{"compound": "Zn2As3I", "space_group": "C2/c, monoclinic", "system": "(001) facet, 15.4 Å film", "method": "PBE", "work function [eV]": 4.74}
{"compound": "CrB-type ZrSi", "system": "(110) facet, 10.5 Å film", "method": "PBE", "work function [eV]": 2.72}